Simulation summary

At the DFT-r2SCAN level, a SnC(11-20) slab (No. 166) (3.5 Å thick layer) shows a mean distance to the closest neighbouring atom of 1.779 angstrom, a z_max − z_min of the slab's atomic positions of 2.332 angstrom and a minimum interatomic distance of 1.278 angstrom. According to r2SCAN+D3(BJ), a CaCuZnAl(11-20) slab (No. 160) (8.5 Å thick layer) (remark: doubtful: it includes the strain energy of another functional's geometry) has a specific surface energy of 1.3 J/m^2. According to rev-vdW-DF2, InSiTe3 (P-31m) has a second-order elastic constant C44 of 9.04 GPa and a ν_VRH of 0.261. At the r2SCAN+D3(BJ) level, As incorporated on the S sublattice (3-fold site) in orthorhombic Sb2S3 (substitution level 1/24) shows a substitution energy E_sub of 1.8 eV. According to DFT-PBEsol, a neutral Rh antisite on the Ga site (5-fold site) in LaRhGa3 (No. 107) (vs. pure elements, 25 atoms/cell) has a defect formation energy of 0.0 eV. At the r2SCAN+rVV10 level, Br incorporated on the Te sublattice (3-fold site) in Sn2Te3 (No. 166) (substitution level 1/21) shows a substitution energy E_sub of -0.9 eV. According to DFT-PBEsol, Ga7SeN8 (No. 8) (distant pair) has an E(pair) − E(isolated defects) of -0.604 eV. According to DFT-r2SCAN, Au incorporated on the Zn sublattice in Mg2IrZn2 (No. 15) (substitution level 1/12) has a substitution energy E_sub of -0.3 eV. At the DFT-r2SCAN level, the (10-11) surface of hexagonal diamond Si (P63/mmc) (4.4 Å film, hydrogen-capped) shows a surface formation energy with respect to the bulk and H2 molecules of 0.306 J/m^2. According to DFT-PBEsol, BaSr4Ca (No. 123) has a computed VBM–CBM gap of 0.0 eV. According to DD-r2SCANH, a neutral In antisite on the Al site in InGa2AlS6 (No. 15) (periodic cell with 40 atoms) has a computed largest gap near E_F of 2.733 eV and a computed electronic gap between occupied and empty levels of 2.733 eV. At the DFT-HSE06 level, PdTl2Br5Cl (No. 107) shows a computed VBM–CBM gap of 1.5 eV.